{"compound": "ordered TaAs1.25P0.75", "space_group": "P1", "method": "r²SCAN", "transverse speed of sound in a polycrystal [km/s]": 3.414, "elastic Debye temperature [K]": 434.8}
{"compound": "In2Ga2TeSe2S", "space_group": "Cm", "method": "optPBE-vdW", "hole mass (harmonic mean over directions) [m_e]": 0.347, "shear modulus (Hill average) [GPa]": 12.67, "Young's modulus (Hill average) [GPa]": 31.81, "highest zone-centre vibration of the computed cell [cm⁻¹]": 264.6, "Poisson's ratio (Hill average)": 0.255}
{"compound": "SiTeI", "space_group": "C2/m", "method": "r2SCAN+rVV10", "volume [Å³ per atom]": 35.3}
{"compound": "ordered Mg0.75Cd0.25Se", "space_group": "Cmmm", "system": "constrained to the Mg3ZnSe4 lattice", "method": "GGA-PBEsol", "lowest optical phonon at the zone centre (negative if imaginary) [cm⁻¹]": 55.82}